| crystal | space group | theory | mixing energy relative to LiSr₂CuO₄ and LiBa₂CuO₄ in the P4/mmm structure [meV atom⁻¹] |
|---|---|---|---|
| LiBaSrCuO₄ | Pmmm | RPA@r2SCAN | 14.76 |